DFT results

[r²SCAN] amorphous indium-zinc oxide (1:3 In:Zn), Zn atom (bonded to 4 O; 3.73 Å from the defect) at interstitial H (charge -1; as a hydroxyl; nearest metals Zn at 2.2 Å, Zn at 2.3 Å, In at 2.5 Å, In at 2.6 Å and In at 2.6 Å) (remark: not checked against measurements; a learned potential made the glass; it may ionize in a larger cell; metals trap two of the electrons, and in HSE06 such forms are almost never as stable as charge +1; includes a lasting rearrangement of the glass; without the cell's charged background, about 0.2 eV higher per unit of positive charge; with the core hole its sign may differ): initial-state Zn 1s binding-energy shift (relative to its element's mean in the defect-free film) = 0.04 eV, initial-state Zn 1s binding-energy shift (relative to the same atom without the defect) = -0.14 eV
[r²SCAN] amorphous InGaZnO4, Zn atom (bonded to 5 O; 3.98 Å from the defect) at an O vacancy holding two H (charge 0; as two H on metals; the missing O was bonded to 2 In and 1 Ga; nearest metals In at 2.0 Å, Ga at 2.0 Å, In at 2.9 Å, Ga at 3.6 Å and Ga at 3.9 Å) (remark: not checked against measurements; a learned potential made the glass; includes a lasting rearrangement of the glass; with the core hole its sign may differ): initial-state Zn 1s binding-energy shift (relative to its element's mean in the defect-free film) = 0.24 eV, initial-state Zn 1s binding-energy shift (relative to the same atom without the defect) = 0.20 eV